Calculated properties

Ge2 Pd1 (space group Fm3̄m) | DFT (r2SCAN) | slope of ω(P) for the highest-energy phonon: 3.6 cm-1/GPa | Grüneisen parameter of the highest-frequency mode: 2.37 | minimum mode Grüneisen parameter γ_min (ω ≥ 50 cm-1): 2.37 | modulus of volume elasticity: 111 GPa
B1 Ba3 O7 P1 (space group P6₃mc) | DFT (r2SCAN) | ordinary refractive index: 1.739 | index of refraction for c-polarized light: 1.710
Co1 La1 O6 Te1 (space group P312) | r2SCAN and r2SCAN+U (remark: signs depend on the cell's orientation) | electronic EO coefficient r22^el: -0.73 pm/V | electronic EO coefficient r41^el: 0.00 pm/V
Au1 Mg1 Rb1 Se2 (space group Cmme) | r2SCAN+rVV10 | average frequency weighted by the Rb partial VDOS: 61 cm^-1 | average frequency weighted by the Mg partial VDOS: 236 cm^-1 | average frequency weighted by the Au partial VDOS: 68 cm^-1 | average frequency weighted by the Se partial VDOS: 136 cm^-1